formula  symmetry  system  method  result
ordered W₀.₇₅Mo₀.₂₅Se₀.₇₅S₀.₇₅Te₀.₅  Pm  -  r²SCAN+D3(BJ)  effective mass of electrons 0.68 m0
CaZrGa₂Pb₂ intermetallic  Amm2  -  PET-MAD-S 1.6 (machine-learned potential)  Voigt–Reuss–Hill shear modulus 27.91 GPa; Young's modulus (Voigt–Reuss–Hill average) 70.94 GPa
MoSeTe  P6₃mc  -  r²SCAN  reciprocal of the direction-averaged inverse hole effective mass 1.090 m0
CrOBr  -  nanosheet  PBE+rVV10L+U  ionization energy 6.39 eV
hafnium zirconium iridium silicide Hf₄Zr₃IrSi₈  Pm  -  AM05  electronic DOS in a window of about ±0.4 eV centered on the Fermi energy 0.412 states/eV per atom
ordered Zr₀.₅Ti₀.₅Ge₀.₅Si₁.₅  C2  -  PBE  electronic DOS in a window of about ±0.4 eV centered on the Fermi energy 0.358 states/eV per atom
Ti₅La₄Te₃O₂₄  P1  neutral Ti monovacancy (site 1 of 5), 36-atom cell, μi = μi(pure element)  MACE-MPA-0 (machine-learned potential)  ΔEf 9.94 eV
PtPdSTe  R3m  P incorporated on the S sublattice, 1 out of 7  rev-vdW-DF2  electronic DOS in a window of about ±0.4 eV centered on the Fermi energy 0.483 states/eV per atom